NaYBr₄ [P2/m] by GGA-PBE => shear modulus G 2.3 GPa, modulus of elasticity in tension 6 GPa
RhSb3 [Im-3] by r2SCAN+rVV10 => shear modulus G 61 GPa, modulus of elasticity in tension 152 GPa
TiTa [Pm3̄m] by GGA-PBE => shear modulus G 22 GPa, modulus of elasticity in tension 62 GPa
RbNbB2O6 [Pmn21] by r²SCAN => shear modulus G 27 GPa, modulus of elasticity in tension 68 GPa